Simulation summary

| formula | system | method | remark | mean length of the stretching bonds [Å] |
|---|---|---|---|---|
| alpha-cristobalite SiO₂ (101) surface carrying 4.9 × 10¹⁴ single silanols/cm² | band of the Si-O stretch of O bonded to Ga and Si (mixed with the Ga-O stretch of O bonded to Ga and Si; one mode per cell) at the reacting site after the step Ga-O-H* + HfCl4 → Ga-O-HfCl3* + HCl (earlier: GaMe3 binds at O-H and loses Me as CH4, then H2O replaces the grafted group's Me with OH, releasing CH4 (twice)), cell area 1.6 nm² | rev-vdW-DF2 | the product may have lower forms | 1.606 |